{"compound": "AgGaTeS", "space_group": "Cc", "method": "r²SCAN+rVV10", "distance to the next valence band [eV]": 0.28}
{"compound": "calcium cobalt manganese oxide CaCo2Mn4O12", "space_group": "P1", "method": "r²SCAN+U+rVV10", "electrons per atom (filled shells, Co 3d)": 7.2, "band centre from the valence band top (filled shells, Co 3d) [eV]": -2.15, "electrons per atom (filled shells, Mn 3d)": 4.8, "band centre from the valence band top (filled shells, Mn 3d) [eV]": -4.16, "electrons per atom (filled shells, O 2p)": 4.9, "band centre from the valence band top (filled shells, O 2p) [eV]": -3.33}
{"compound": "intermetallic UPdSn", "space_group": "P63/mmc", "system": "119Sn Mössbauer parameters", "method": "r²SCAN", "isomer shift against CaSnO3 or SnO2 (Sn) [mm/s]": 1.80, "quadrupole splitting (Sn) [mm/s]": -0.40, "field gradient Vzz (Sn) [×10²¹ V/m²]": 4.79, "field gradient's asymmetry (Sn)": 0.15}
{"compound": "C11H18Cl2N4OPdS", "space_group": "P-1", "method": "r²SCAN+rVV10", "electron mass (at 8° from [110]) [m_e]": 1.6, "electron mass (at 12° from [1−10]) [m_e]": 8.0}
{"compound": "BrF2Hg2", "space_group": "P-1", "method": "r²SCAN with spin–orbit coupling", "valence spin splitting [meV]": 0.00, "valence spin splitting coefficient α [eV Å]": 0.00, "conduction spin splitting [meV]": 0.00, "conduction spin splitting coefficient α [eV Å]": 0.00}
{"compound": "zinc tantalate", "space_group": "Imm2", "method": "r²SCAN", "electron density of states mass [m_e]": 1.4, "effective density of conduction states at 300 K [per cm³]": 4.4e+19, "distance to the next conduction band [eV]": 0.25, "hole mass [m_e]": 2.2, "hole density of states mass [m_e]": 3.6, "effective density of valence states at 300 K [per cm³]": 1.7e+20}
{"compound": "intermetallic Pd4Pt4Au", "space_group": "I4/mmm", "method": "r²SCAN", "mean interband ε2 from 800 to 2500 nm": 51}
{"compound": "Li5WO5", "space_group": "C2/m", "method": "r²SCAN+U", "hole mass (along b) [m_e]": 1.9, "hole mass (along [10−1]) [m_e]": 28}